Computed values

Q: What does G0W0@r2SCAN + r2SCAN relaxation energies give for interstitial B in HfSiO4 (I41/amd) (remark: a lower state may be missing; a charge may not be stable; the host's gap may be too narrow; not converged with the cell's size; not checked against measurements)?
A: The trap level E_t − E_v (-2/-1) is 6.52 eV and the trap level E_t − E_v (-3/-2) is 6.33 eV.

Q: What does optB88-vdW//r2SCAN+rVV10 give for the reaction Ru(dmbd)(CO)3 → Ru(dmbd)(CO)2* + CO* (Ru(dmbd)(CO)3 = tricarbonyl(2,3-dimethylbutadiene)ruthenium) at a full inhibitor layer of acetic acid (bound by AcOH → C2H3O2* + ½ H2; 6.7 per nm²), less one molecule per cell, on clean Cu(111) surface (1.48 nm² cell) (remark: not checked against measurements; a product has no bond to the surface, and might desorb; a surface atom is drawn up, over an unknown barrier)?
A: The E(adsorbed products) − E(separated reactants) is 0.50 eV.

Task: estimate the HSE06-D3//r2SCAN+rVV10 result for nitrogen adatom on amorphous SiO2 with a surface OH density of 4.1 per nm² (coverage 0.69 per nm²) (remark: the same calculation in r2SCAN+rVV10 missed its lab check; one small patch, and a learned potential made the glass; the surface is metastable, as it has a lower form; a bond of the surface opens).
Answer: E_ad (negative values indicate attraction to the surface) -1.22 eV and adsorption energy relative to ½ N2 3.68 eV

Q: What does ωB97M-V without VV10//ωB97X-D3(BJ) give for gaseous Mg(thd) (name: (2,2,6,6-tetramethyl-3,5-heptanedionato)magnesium) (remark: not checked against measurements)?
A: The isotropic static electronic polarizability is 29.3 Å³.

Q: What does r2SCAN ΔSCF on r2SCAN+rVV10 geometries give for an F atom (bonded to W; F-W 1.86 Å) of intact adsorbed WF6 on hydroxylated m-HfO2(-111) with terminal and bridging OH coverages of 2.3 and 2.3 nm⁻² (coverage 0.76 per nm²) (remark: not checked against measurements)?
A: The F 1s CLS vs. W-bonded F in gas-phase WF6 is -3.42 eV, the F 1s initial-state shift vs. W-bound F in WF6(g) is -2.04 eV and the core-hole screening part of the F 1s CLS relative to F bonded to W in an isolated WF6 molecule is -1.38 eV.

Q: What does r2SCAN+rVV10 on rescaled rev-vdW-DF2 geometries give for Al/Sc-terminated Al3Sc(111) with one outermost Al atom replaced by Ni (Ni relaxes off the site) (remark: the same calculation in rev-vdW-DF2 missed its lab check on pure metals)?
A: The substitution energy E_sub (Ni from FM bulk Ni, Al to bulk Al) is 0.33 eV and the E_seg (vs. equivalent site 4.9 Å deep, negative when this site is preferred) is 0.18 eV.

Q: What does PBE0-D3(BJ)/SMD//B3LYP-D4 give for the aqueous cleavage of the Ge-O bond of Ge(OH)F2-OGe(OH)3 (a cluster model of GeO2) by F⁻ (3 further explicit waters, etchant at 1 mol/L, associative path) (remark: this method missed its lab check; in ωB97M-V/SMD it lies below a neighboring minimum, so is no barrier from that side)?
A: The ΔG‡(TS1) vs. separated reactants (Ge–F formation, 25 °C) is 1.8 kJ mol⁻¹.

Q: What does LAK on r2SCAN geometries give for an O atom (bonded to 2 In and 1 Ga at 1.81 to 2.09 Å) in amorphous oxide with a metal composition of In:Ga:Zn = 2:1:1 (defect-free, quenched sample 5) (remark: such values missed their lab check; a learned potential made the glass)?
A: The nuclear quadrupole coupling constant C_Q of ¹⁷O is 4.01 MHz.

Q: What does RPBE give for regular network Zn-O bond near the interface of a-In3GaZn2O8 with an a-HfO2 overlayer (0.9 Å into the amorphous HfO2 from interface 1, total charge 0, reaction: among the atoms of Zn-O + HF, a step that breaks O-H and Hf-O and forms Zn-O, O-Hf and O-H) (remark: one path at one site in one model; a more direct path may be much lower; more than one step, with one saddle converged; not checked against measurements)?
A: The energy barrier from the initial state to the transition state is 1.07 eV and the activation energy of the reverse reaction is 1.58 eV.

Q: What does CCSD(T)//ωB97X-D3(BJ) give for gaseous BaBr (name: barium monobromide) (remark: not checked against measurements)?
A: The IP_vert is 5.01 eV, the adiabatic ionization potential is 5.04 eV, the vertical electron affinity is 1.03 eV, the adiabatic electron affinity is 1.11 eV and the anion vertical detachment energy is 1.09 eV.

Q: What does PBE0-D3(BJ)/SMD//B3LYP-D4 give for the aqueous cleavage of the Si-N bond of Si(OSiH3)(NH2)2-NHSiH3 (a cluster model of silicon oxynitride) by HF with H3O⁺ (3 further explicit waters, etchant at 1 mol/L, its parts already together, associative path) (remark: this method missed its lab check; probably overstates the barrier, as another protonated group would leave first; ωB97M-V's Si-N barriers are far below those from measured etch rates)?
A: The Gibbs energy of activation at 25 °C taken as the largest increase from the reactants or any preceding minimum is 25.9 kJ mol⁻¹ and the base-10 logarithm of the per-bond Eyring rate in s⁻¹ at 25 °C and a pre-associated etchant concentration of 1 mol L⁻¹ is 8.3.

Task: estimate the r2SCAN result for amorphous Ti42C17N41 with one Ti atom replaced by B (mean over sites) (remark: not checked against measurements; a learned potential made the glass; some hops differ from the host atom's; sites were chosen for an easy hop of the host's atom).
Answer: solute–vacancy binding energy for an adjacent Ti vacancy (positive = attraction) 0.37 eV and activation energy offset from titanium self-diffusion by vacancy hopping (migration energy difference minus vacancy binding energy) 0.44 eV

Q: What does HSE06 on r2SCAN geometries give for an O atom (bonded to 1 In, 1 Ga and 1 Zn; 3.00 Å from the defect) at an O vacancy holding one H (charge +1; as H on metal; the missing O was bonded to 2 In and 1 Ga; nearest metals Ga at 1.5 Å, In at 2.2 Å, In at 2.7 Å, Ga at 3.5 Å and Ga at 3.6 Å) in melt-quenched amorphous InGaZnO4 (quench rate 270 K/ps) (remark: such values missed their lab check; a learned potential made the glass)?
A: The nuclear quadrupole coupling constant C_Q of ¹⁷O is 5.96 MHz.

Task: estimate the r2SCAN with semicore states result for an O atom (bonded to 3 In and 1 Zn at 2.01 to 2.24 Å) in non-crystalline In-Zn oxide of metal composition In:Zn = 1:2 (defect-free, quenched sample 2) (remark: such values missed their lab check; a learned potential made the glass).
Answer: nuclear quadrupole coupling constant C_Q of ¹⁷O 3.27 MHz

Q: What does r2SCAN+rVV10 give for HF adsorbate on 4H-SiC(000-1) with a complete C–H termination layer (coverage 1.02 per nm², intact)?
A: The deformation energy of the surface is 0.02 eV, the deformation energy of the adsorbate is 0.01 eV, the interaction energy between the deformed adsorbate and the deformed surface is -0.23 eV, the nonlocal dispersion component of E_ads is -0.07 eV, the change in zero-point vibrational energy on adsorption is 0.04 eV and the highest normal-mode wavenumber of the adsorbate in the harmonic approximation is 3924 cm-1.

Task: estimate the a collision-limit estimate on PBE0-D3(BJ) result for the gas-phase reaction [ZnFCl]2 → 2 ZnFCl (remark: not checked against measurements).
Answer: log₁₀ of the upper-bound high-pressure-limit rate coefficient in s⁻¹ at 200 °C 3.4, log₁₀ of the upper-bound high-pressure-limit rate coefficient in s⁻¹ at 300 °C 5.8 and log₁₀ of the upper-bound high-pressure-limit rate coefficient in s⁻¹ at 400 °C 7.6

Q: What does r2SCAN+rVV10 give for a loss peak (mostly the Ge-H stretch of GeH2 bonded to two Si) in the infrared difference spectrum (after less before, reacting groups only, field normal to the surface, 20 cm-1 line width) of the step Cl* + H* → HCl(g) (with one atom from each of two neighbouring top atoms that aren't dimerised (GeH-Cl and GeH-H); each site atom also has an outer H) on otherwise H-passivated Si(001)-(2×1) surface (2.4 nm² cell) (remark: the product may have lower forms)?
A: The harm. freq. is 2153 cm-1.

Task: estimate the scalar-relativistic r2SCAN result for an isolated pair of neutral Nb atoms (lowest electronic state found, spin-unrestricted).
Answer: N↑ − N↓ at 0.9 Å separation 0.00, N↑ − N↓ at 1 Å separation 0.00, N↑ − N↓ at 1.1 Å separation 0.00, N↑ − N↓ at 1.2 Å separation 0.00, N↑ − N↓ at 1.3 Å separation 0.00 and N↑ − N↓ at 1.4 Å separation 0.00

Task: estimate the ωB97M-V/C-PCM//B3LYP-D4 result for the aqueous cleavage of the Si-N bond of Si(NH2)3-NHSiH3 (a cluster model of silicon nitride) by HO2⁻ (keeping its O-O bond) (3 further explicit waters, etchant at 1 mol/L, associative path) (remark: this method missed its lab check; ωB97M-V's Si-N barriers are far below those from measured etch rates).
Answer: Gibbs energy of activation at 25 °C taken as the largest increase from the reactants or any preceding minimum 68.3 kJ mol⁻¹ and decadic logarithm of the Eyring–Polanyi rate per bond in s⁻¹ at 25 °C with etchant at 1 mol dm⁻³ 0.8

Q: What does r2SCAN give for Pca2₁ Hf0.75Zr0.25O2 with an uncompensated oxygen-vacancy concentration of 1.56% of the O sublattice (stress-free, one quasi-random Hf24Zr8O63 cell, single domain, axis 1 the long one and 3 along the polarization as counted from fluorite) (remark: not checked against measurements)?
A: The C11 is 377 GPa, the C22 is 402 GPa, the C33 is 387 GPa, the C23 is 128 GPa, the C13 is 109 GPa and the C12 is 146 GPa.

Q: What does optB88-vdW//rev-vdW-DF2 give for the reaction MoCl2* + H* → MoCl* + HCl* on Mo(110) (remark: this method puts whole depositions too far uphill)?
A: The reaction energy E_rxn, non-interacting separate adsorbates is 2.53 eV.

Task: estimate the LC-ωPBE-D3(BJ)/SMD//B3LYP-D4 result for the aqueous cleavage of the Sn-O bond of Sn(OH)3-OZn(OH)(H2O)2 (a cluster model of an oxide of In, Ga, Zn or Sn, such as IGZO or ITO) by H2O2 (keeping its O-O bond) (3 further explicit waters, etchant at 1 mol/L, a path on which the metal first binds the new group) (remark: this method missed its lab check; the change with temperature is unreliable; another path, with a much lower barrier, may be taken instead; the metal has fewer neighbors than in many solids, so may react far more easily than its film; the metal may hold too few waters; ωB97M-V's barriers on metals are below measured ones; forms with a further bridge, which can be much lower, were left out).
Answer: decadic logarithm of the Eyring–Polanyi rate per bond in s⁻¹ at 80 °C with etchant at 1 mol dm⁻³ 4.7

Task: estimate the vdW-DF2 result for aniline adsorbed on Ru(0001), with a quarter layer of O in hcp hollows (2×2) (coverage 0.99 per nm², intact).
Answer: shortest N_ads–Ru_surf bond distance 2.36 Å

Task: estimate the r2SCAN-D4/SMD//B3LYP-D4 with 12 explicit outer waters result for the aqueous-phase deprotonation step [GeF(OH)3(H2O)] → [GeF(OH)4]⁻ + H⁺ (remark: the same calculation in ωB97M-V/SMD missed its lab check; the method's mean absolute error on like measurements is 2.6 log units).
Answer: pKa (25 °C) 4.9